r2SCAN predicts that La3Ru2Ga9 [No. 71] has an ε′(633 nm) of 6.5 and an ε2 at 633 nm of 22.
r2SCAN gives Ba4Au3Ga [Pmm2] an ε′(633 nm) of -4.5 and an ε2 at 633 nm of 9.0.
r2SCAN predicts that Heusler Ru2TaGa has an ε′(633 nm) of 27 and an ε2 at 633 nm of 19.
r2SCAN gives HfPd4Zn2Sn [No. 123] an ε′(633 nm) of -0.07 and an ε2 at 633 nm of 11.